First-principles data

r2SCAN+U run on MnTaBr6 [P-31m, #162] (remark: the magnetic order is undecided) finished: magnetic moment = 0.50 Bohr magnetons per atom
r2SCAN+U+rVV10 run on Ni7O8 [P4/mmm, #123] finished: magnetic moment = 0.00 Bohr magnetons per atom
DFT (PBE) run on Ti4AuZn3 [Im-3m, #229] finished: magnetic moment = 0.00 Bohr magnetons per atom
DFT (PBE) run on MnPdAs [F-43m, #216] finished: magnetic moment = 1.36 Bohr magnetons per atom